First-principles data

compound, case, functional, remark, shortest W–W bond length [Å], d_max(W–W) [Å], bond length between surface W and adsorbate Si [Å]
pristine tungsten (110) substrate, "surface W atom (bonded to 10 W, and to Si of the adsorbate; level with the adsorbate-free surface's top heavy atom; one of 2 alike) beside the adsorbed product of the step SiH2* → SiH* + H* (earlier: SiH4 dissociates at its bond to H, then the fragment gives H to the face), coverage 0.88 per nm²", r²SCAN+rVV10, the product may have lower forms, 2.68, 3.32, 2.45